DFT results

Compound, Symmetry, Case, experiment, Theory, Remark, Result
SnGe2SiO8, Pm, -, -, r2SCAN+rVV10, -, harmonic average of the effective mass of holes over crystal directions 1.358 m_e
Sn2GeSi9, P31m, -, -, PBEsol, -, v_L (polycrystal) 6.352 km s⁻¹; polycrystalline transverse sound velocity 3.662 km s⁻¹; Debye temperature (elastic) 430.0 K
Sn2SiGeC4, P-4m2, "In atom occupying a Sn lattice site (In(Sn)), 1 in 8", -, HSE06, -, theoretical largest energy gap near the Fermi level 1.270 eV; theoretical occupied-unoccupied gap 0.000 eV; total magnetic moment per cell 0.997 Bohr magnetons; highest spin moment of any atom 0.132 Bohr magnetons
TaVN2 (tantalum vanadium nitride), P321, -, -, PET-OMAD-S (machine-learned potential), -, Voigt–Reuss–Hill shear modulus 167.5 GPa; aggregate Young's modulus Y (VRH) 422.6 GPa; elastic constant C11 484.9 GPa; elastic constant C12 227.9 GPa; elastic constant C13 151.1 GPa; elastic constant C33 634.0 GPa
TiSSe, -, "Te atom occupying a S lattice site (Te(S)) in a sheet, 1 in 12", -, PBE, doubtful, E_vac − E_F 5.27 eV
intermetallic Cu5NiSn2, Pmm2, "neutral vacant Sn site (Va(Sn)) (site 1 of 2), 32-atom cell", -, PBE, -, DOS near E_F (about ±0.4 eV) 0.401 states/eV per atom
Co2FeSi (cobalt iron silicide), Fm-3m, "neutral Fe antisite on the Co site (Fe(Co)), 32-atom cell", -, PBE, doubtful, DOS near E_F (about ±0.4 eV) 0.660 states/eV per atom; spin polarization P close to the Fermi level -38.55 %
dreyerite (BiVO4), -, "(110) facet, 7.7 Å film", -, HSE06, -, E_vac − E_VBM 8.33 eV
Sn2SeTe, C2/m, "2D slab, 2 layers", -, r2SCAN+rVV10, -, CBM depth below vacuum 3.54 eV
intermetallic W4Mo, C2/m, -, -, PBEsol, -, shortest interatomic distance 2.724 Å
BiSb3SeTe5, Cm, "sheet, 1 layer", -, r2SCAN+rVV10, -, E_vac − E_VBM 5.12 eV
intermetallic TaNbCo3Ga, P-6m2, -, -, AM05, -, DOS near E_F (about ±0.4 eV) 1.214 states/eV per atom
Al3AsSb2, Imm2, "(010) surface, 12.7 Å film", -, PBEsol, -, E_surf 0.63 J/m^2
Bi4PO4Cl(010) surface, C2/m, 3.9 Å film, -, PBE, -, E_surf 0.36 J/m^2
CrMo3FeCoB4, Pm, -, -, SevenNet-l3i5 (machine-learned potential), -, polycrystalline transverse sound velocity 3.698 km s⁻¹; Debye temperature (elastic) 570.9 K
K2PtC2 (potassium platinum carbide), P-3m1, "(11-20) facet, 12.7 Å film", -, HSE06@PBE, -, theoretical band gap 1.14 eV
TiPdSi2 (titanium palladium silicide), Pmn2_1, -, -, PET-MAD-S 1.6 (machine-learned potential), -, Voigt–Reuss–Hill shear modulus 49.11 GPa; aggregate Young's modulus Y (VRH) 131.8 GPa; ν_H 0.343; v_L (polycrystal) 5.783 km s⁻¹; polycrystalline transverse sound velocity 2.830 km s⁻¹; Debye temperature (elastic) 390.4 K
YScIn2N4 (yttrium scandium indium nitride), Pmmm, -, -, PBEsol, -, theoretical occupied-unoccupied gap 0.020 eV
InGaAlAs3 (indium gallium aluminum arsenide), Imm2, -, -, PBEsol+D3, -, harmonic average of the effective mass of holes over crystal directions 0.090 m_e
Ti2N2O, Cc, -, -, PBE, -, lattice parameter along the a axis 8.775 Å; cell length b 5.164 Å; lattice constant c 5.562 Å; crystallographic density D_x 4.363 g cm⁻³; avg. NN distance r_NN 1.886 Å; β (conventional cell) 122.4 degrees
intermetallic Ag2Al3, -, "(001) surface slab, about 10 Å thick (on the ordered crystal's own axes), with Ga for the outermost Al", -, PBE, -, E_vac − E_F 4.17 eV
SnSi5 (tin silicide), P3m1, "(11-20) facet, 6.0 Å film, hydrogen-capped", -, PBE, -, CBM depth below vacuum 3.38 eV
Cu(110) surface, -, 8.8 Å film, "Cu (fcc, Fm-3m): mean surface energy 1.75 J/m²", PBEsol, -, E_surf 1.88 J/m^2
rock-salt LaO, -, "N atom occupying an O lattice site (N(O)), 1 in 16", -, PBEsol, -, ΔE_sub 2.66 eV
Al3In2GaTe2Se4, -, 2D slab, -, PBEsol, -, harmonic average of the effective mass of holes over crystal directions 2.063 m_e; mixing energy relative to isostructural In5GaTe2Se4 and Al5GaTe2Se4 sheets -6.570 meV atom⁻¹
Li6CdBr8, Fm-3m, -, -, PBEsol, doubtful, harmonic average of the effective mass of holes over crystal directions 1.151 m_e
SiC, -, sheet, -, PBE, -, average in-plane Young's modulus Y_2D 161.2 N/m
trigonal Te(0001) surface, -, 6.0 Å film, Te (P3121): electron affinity 4.6 eV, r2SCAN+rVV10, -, CBM depth below vacuum 5.31 eV
WMoS3Se, Cm, "2D slab, 2 layers", -, PBEsol, doubtful, E_vac − E_VBM 5.66 eV
Mg6S5Se, P3m1, "neutral Mg interstitial (Mg(i)), 36-atom cell, from the pure elements", -, PBEsol, -, formation energy E_f 2.61 eV
1T-TiSe2, -, "2D slab, 3 layers", -, r2SCAN+rVV10, -, E_vac − E_F 5.50 eV
tetragonal SrTiO3, I4/mcm, "neutral vacant Ti site (Va(Ti)), 40-atom cell", -, PBEsol, -, mean radial displacement of the defect's first coordination shell (positive outward) 0.092 Å; maximum atomic displacement in the host lattice 0.170 Å